First-principles data

When the (111) surface of Ti6In2N (Fm-3m) (14.3 Å film) is calculated with r2SCAN, the density of states within about 0.2 eV of the Fermi level is 1.182 states/eV per atom. When the (101) surface of B11 TiAg (P4/nmm) (10.8 Å film) is calculated with rMS-RPBEl (remark: doubtful), the density of states within about 0.2 eV of the Fermi level is 0.749 states/eV per atom. We ran v2-sregTM on the trigonal Sc3Sb2S(10-10) surface (No. 164) (13.6 Å thick) and found that its density of states within about 0.2 eV of the Fermi level is 0.473 states/eV per atom. When the (010) face of monoclinic Ba2SrReO6 (barium strontium rhenium oxide) (No. 12) (11.9 Å thick) is calculated with HSE03, the density of states within about 0.2 eV of the Fermi level is 0.431 states/eV per atom. When the monoclinic Ba2Ir2BGe2(010) surface (No. 12) (10.7 Å thick) is calculated with HSE12s, the density of states within about 0.2 eV of the Fermi level is 0.363 states/eV per atom. When the (100) face of orthorhombic Pd3In2As (palladium indium arsenide) (No. 36) (5.8 Å thick) is calculated with BEEF-vdW (remark: doubtful: the cells may differ in a second way, such as a distortion that only some of them made, so their differences needn't come from the stated change), the density of states within about 0.2 eV of the Fermi level is 0.523 states/eV per atom. When the orthorhombic Ti-V compound Ti3V(001) surface (No. 63) (8.5 Å thick) is calculated with PBEsol, the density of states within about 0.2 eV of the Fermi level is 1.450 states/eV per atom. We ran BEEF-vdW on the trigonal Y-Cu-Al compound Y2CuAl3(11-20) surface (No. 156) (4.4 Å thick) and found that its density of states within about 0.2 eV of the Fermi level is 0.911 states/eV per atom. When the (10-10) face of trigonal Ca2Au6Sb (calcium gold antimonide) (No. 164) (22.0 Å thick) is calculated with r2SCAN, the density of states within about 0.2 eV of the Fermi level is 0.312 states/eV per atom. We ran r2SCAN on the tetragonal Nb-In compound Nb8In(110) surface (No. 139) (13.9 Å thick) and found that its density of states within about 0.2 eV of the Fermi level is 1.083 states/eV per atom. When the monoclinic Y-Ru-Cu compound Y8RuCu2(110) surface (No. 12) (9.6 Å thick) is calculated with HSE06, the density of states within about 0.2 eV of the Fermi level is 0.866 states/eV per atom. When the (010) face of monoclinic Na2Cu2CrTe4 (sodium copper chromium telluride) (No. 12) (5.9 Å thick) is calculated with LDA, the density of states within about 0.2 eV of the Fermi level is 0.232 states/eV per atom, the spin polarisation near the Fermi level is 99.36 % and the largest spin moment on one atom is 3.732 μB. We ran r2SCAN on NaTbSe2 (R-3m) and found that its density of states within about 0.2 eV of the Fermi level is 1.195 states/eV per atom, its mean Fermi velocity is 0.501 10⁵ m/s, its spin polarisation near the Fermi level is -100 % and its largest spin moment on one atom is 5.802 μB. We ran vdW-DF-C09 on trigonal GeTe (No. 156) and found that its density of states within about 0.2 eV of the Fermi level is 0.138 states/eV per atom. We ran HSE06 on the hexagonal Hf2CSi(11-20) surface (No. 194) (6.5 Å thick) (remark: doubtful) and found that its density of states within about 0.2 eV of the Fermi level is 0.496 states/eV per atom. When a (100) film of YScGa (about 8 Å thick (on the ordered crystal's own axes), with In for the outermost Ga) is calculated with r2SCAN, the density of states within about 0.2 eV of the Fermi level is 1.499 states/eV per atom. When the tetragonal Mn-Co-Ga compound Mn3Co4Ga(100) surface (No. 139) (6.0 Å thick) is calculated with HSEsol, the density of states within about 0.2 eV of the Fermi level is 0.306 states/eV per atom, the spin polarisation near the Fermi level is 3.54 % and the largest spin moment on one atom is 3.886 μB. When the orthorhombic Pd-Au-In compound Pd8AuIn2(001) surface (No. 71) (18.0 Å thick) is calculated with r2SCAN, the density of states within about 0.2 eV of the Fermi level is 0.587 states/eV per atom. When orthorhombic Rh-Sn compound RhSn4 (No. 68) is calculated with LDA, the density of states within about 0.2 eV of the Fermi level is 0.359 states/eV per atom. When the trigonal V-Mo-Cr compound V3Mo2Cr4(10-10) surface (No. 164) (14.4 Å thick) is calculated with N12, the density of states within about 0.2 eV of the Fermi level is 0.843 states/eV per atom. When Ta2CN (P-6m2) is calculated with HSE06, the density of states within about 0.2 eV of the Fermi level is 0.419 states/eV per atom. We ran r2SCAN on the tetragonal Ir-Rh-Pt compound IrRh2Pt(110) surface (No. 123) (3.8 Å thick) and found that its density of states within about 0.2 eV of the Fermi level is 1.856 states/eV per atom. When orthorhombic Au-Cu compound Au2Cu3 (No. 71) is calculated with r2SCAN, the density of states within about 0.2 eV of the Fermi level is 0.265 states/eV per atom. We ran PBEsol on the (110) surface of WRu2Ga (P4/mmm) (6.3 Å film) and found that its density of states within about 0.2 eV of the Fermi level is 0.883 states/eV per atom.